| crystal | theory | energy difference ΔE with respect to the starting configuration [eV] |
|---|---|---|
| Si: silicon with 2 P added and 3 Si removed, structure dfc405 | PBEsol | 0.34 |
| monoclinic HfO₂ supercell with 1 extra F, 3 extra O, 1 extra Si and 1 missing Hf (total charge −1, model 612856) | PBEsol | -2.63 |
| GaN: GaN with 1 F, 1 O and 2 H added, and 1 Ga and 1 N removed, in charge state −1, structure 80e9b8 | PBEsol | -6.81 |
| SiO2: α-quartz with 1 Ge and 3 O added, and 1 Si removed, structure af07ec | PBEsol | -0.58 |
| Ge: the Ge(001) surface with 3 O and 1 P added, structure c1b79d | PBEsol | -4.34 |
| MgO: MgO with 1 B, 1 O and 2 H added, and 2 Mg removed, in charge state −1, structure e1a1c7 | PBEsol | -1.03 |
| Al2O3: the α-Al2O3(0001) surface with 2 Cl and 2 H added, structure 0ad92d | PBEsol | -1.59 |
| Ru: the Ru(0001) surface with 3 N and 3 H added, and 1 Ru removed, structure 61a1d3 | PBEsol | 0.15 |